DFT results

Crystal, Symmetry, Case, Theory, Remark, Result, measured
MgCdZn3Te5(11-20) slab, No. 160, 4.4 Å film, HSE06, -, theoretical E_g 3.18 eV, -
HfAuAl(10-10) slab, No. 189, 17.5 Å film, r2SCAN, -, work function φ 4.00 eV, -
LiAlSe2(010) slab, No. 33, 4.1 Å film, MGGAC, -, IP 6.71 eV, -
Pd3Si4, No. 12, -, HSE06, -, electronic density of states near the Fermi level (within about 0.4 eV) 0.259 states/eV per atom, -
LuScO3(11-20) slab, No. 194, 7.0 Å film, r2SCAN, -, E_vac − E_CBM 1.63 eV, -
Ba6NiAu, No. 163, -, HSE06, -, electronic density of states near the Fermi level (within about 0.4 eV) 0.755 states/eV per atom, -
AlSiO3, No. 162, -, LDA, -, directionally averaged hole effective mass (harmonic mean) 0.831 mₑ, -
Y6Sb2As3Te, P-1, "W substituting for Sb, 1 in 6", PBEsol, -, length of lattice vector a 4.120 Å; b 8.461 Å; unit-cell parameter c 9.441 Å; change in cell volume per atom -1.117 %, -
WRh3(100) slab, No. 59, 4.3 Å film, HISS, -, theoretical E_g 0.00 eV, -
SrCuInS3, No. 63, "I_S center (5-fold site), 1 in 18", r2SCAN, -, length of lattice vector a 3.920 Å; b 12.87 Å; unit-cell parameter c 10.28 Å; average distance from the dopant site to its nearest neighbor 2.921 Å; change in cell volume per atom 3.616 %, -
rock-salt GaN, No. 225, "Ge_Ga center, 1 in 27", HLE16, -, theoretical largest E_g near the Fermi energy 1.123 eV; theoretical highest occupied to lowest unoccupied eigenvalue gap 0.000 eV, "undoped GaN (hexagonal): band gap = 3.4 eV (298 K, direct, approximate)"
TaMnTe2, -, "neutral Te-on-Mn antisite in a sheet, 32-atom cell, from the pure elements", PBEsol, -, defect formation enthalpy ΔH_f 1.97 eV, -
Ni2AgZnF8, Cmmm, "neutral Ag-on-Ni antisite, 24-atom cell, from the pure elements", r2SCAN, not the ground state; doubtful, defect formation enthalpy ΔH_f 2.94 eV, -
LiScRhSb, No. 216, "Ni_Rh center, 1 in 8", HSE06, -, theoretical largest E_g near the Fermi energy 0.988 eV; theoretical highest occupied to lowest unoccupied eigenvalue gap 0.000 eV, -
beta-Ti3Au, -, "Li_Ti center, 1 in 24", r2SCAN, -, length of lattice vector a 5.081 Å; mean dopant-site bond length (CN = 14) 2.949 Å; change in cell volume per atom -0.187 %, -
Zr4BN3, No. 221, "V_N^{×} center, 32-atom cell, from the pure elements", HSE06, doubtful: it includes the strain energy of another functional's geometry, defect formation enthalpy ΔH_f 3.44 eV, -